DFT results

Calculations on the (110) surface of chalcopyrite MgSnSb2 (6.9 Å thin film) with DFT (PBEsol) yield an ionisation energy of 4.81 eV.